1. Y2Al25N27 (F222), temperature: 1000, phases: crystal: r²SCAN DFT-MD volume of the crystalline solid at 1000 K 11.11 A^3/atom
2. Ba6Ti4O13(O2) (P4/nmm), temperature: 1000, phases: crystal: r2SCAN+rVV10 DFT-MD volume of the crystalline solid at 1000 K 14.55 A^3/atom